According to RPBE on r2SCAN+rVV10 geometries, one Mo atom on free-standing monolayer h-BN with a 21.8° tilt boundary of pentagons and heptagons, with N-N bonds (remark: the same calculation in r2SCAN+rVV10 missed its lab check) has a binding energy at the most stable site, relative to the free atom (positive = bound) of 1.71 eV and a ΔE at the most stable site, relative to an adatom on the defect-free sheet of -1.84 eV.
At the r2SCAN+rVV10 level, a single Ir atom on free-standing graphene with a V_C monovacancy, 4% biaxial tensile strain (remark: this method missed its lab check) shows a binding energy at the most stable site, relative to the free atom (positive = bound) of 10.23 eV, an ETS − E_free atom for penetration through the sheet of -8.59 eV, a ΔE at the most stable site vs. bulk Ir of -2.64 eV, a saddle-point energy for Ir permeation through the sheet, relative to bulk Ir of -1.01 eV, a ΔE at the most stable site, relative to an adatom on the defect-free sheet of -8.67 eV and a saddle-point energy for permeation through the sheet, relative to an adatom on the pristine sheet of -7.03 eV.